Simulation summary

At the PBE+D3(BJ) level, a 2D sheet of HfPt2S6 (P-31m, trigonal) (1 monolayer) shows a directionally averaged hole effective mass (harmonic mean) of 2.439 m_e.

At the DFT-PBE level, Co2Cu (I4/mmm, tetragonal) (remark: without LO-TO splitting) shows a top zone-centre optical mode of 261 cm-1.